Calculations on dissociative ionization of gaseous CuCl(PH3) into Cu(PH3) + Cl⁺ + 2 e⁻ by electron impact with B2GP-PLYP-D3(BJ)//ωB97X-D3(BJ) (remark: not checked against measurements) yield a thermochemical threshold at 0 K of 17.91 eV.
Calculations on the point defect Ni_i in GaN (gallium nitride) (charge +2, spin 1, about C3v symmetry, nucleus: Ga with 4 N at 1.84 to 2.06 Å and 1 Ni at 2.29 Å, 2.29 Å from the atom with the most spin, mean of 3 alike) with PBEsol on HSE06 geometries (remark: the isotropic part lacks core polarization) yield a gallium-69 contact hyperfine constant of -18.7 MHz and a dipolar hyperfine coupling T(⁶⁹Ga) (A∥ = A_iso + 2T) of 0.44 MHz.
Calculations on the electron-induced heterolytic cleavage InCl2I → InCl2⁺ + I⁻ in the gas phase with CCSD(T)//ωB97X-D3(BJ) (remark: not checked against measurements) yield a thermochemical threshold at 0 K of 7.79 eV.
With harmonic transition-state theory on rev-vdW-DF2, we obtain for the reaction Mo(acac)2* + O* → Mo(CH3C(O)CC(CH3)O)(acac)* + OH* on Mo(110) (acac: acetylacetonate) (remark: this method missed its lab check on barriers; the barrier may be too low, as DFT didn't follow the whole path) a log10 of the forward rate coefficient in s⁻¹ per surface site at 200 °C, for unit coverages of the reactants of -4.3, a log10 of the forward rate coefficient in s⁻¹ per surface site at 300 °C, for unit coverages of the reactants of -1.4, a log10 of the forward rate coefficient in s⁻¹ per surface site at 400 °C, for unit coverages of the reactants of 0.6 and a log10 of the reverse rate constant in s⁻¹ at 300 °C, per site at unit coverages of 3.7.
With LAK on r2SCAN geometries, we obtain for an O atom (bonded to 2 Ga and 1 Zn at 1.83 to 2.02 Å) in Ga-Zn-O in the amorphous phase (Ga:Zn at. ratio 1:1) (pristine, quenched model 2) (remark: such values missed their lab check; a learned potential made the glass) a NQCC C_Q for ¹⁷O of 4.34 MHz.
With r2SCAN, we obtain for the point defect N_O in m-zirconium dioxide (lowest-energy configuration for each charge state) (remark: not checked against measurements) a defect relaxation volume in charge state +2 at E_F = E_VBM of 3.3 Å3 and an Ω_rel for q = +2 with E_F at the conduction-band minimum of 3.5 Å3.
Calculations on slip by 1/6[11-2] on (111) in GaSb (gallium antimonide) in #216 (glide set, ε_⊥ = −3% (tension positive), work against the corresponding fixed normal stress included) with r2SCAN (remark: not checked against measurements) yield an unstable stacking fault energy γ_usf with relaxation only normal to the slip plane of 1234 mJ/m², a fraction of the full slip at which the generalized stacking fault energy peaks, relaxed only along the normal of 0.5, an ideal shear strength (atoms relaxed only normal to the slip plane) of 16.33 GPa and a GSFE at full slip (normal relaxation only) of 65.3 mJ/m².
Calculations on Ru(10-11) with adsorbed CH3NCCH2 with detailed balance with unit sticking on rev-vdW-DF2 (remark: this method missed its lab check on binding energies) yield a log10 of the rate constant for desorption in s⁻¹ at 200 °C of -17.7, a log10 of the rate constant for desorption in s⁻¹ at 300 °C of -11.3 and a log10 of the rate constant for desorption in s⁻¹ at 400 °C of -6.9.